HfOsP in P31m, neutral P vacancy (next to 3 Hf and 6 Os), 27-atom cell | MS-B86bl | density of states within about 0.4 eV of the Fermi level: 0.369 states/eV per atom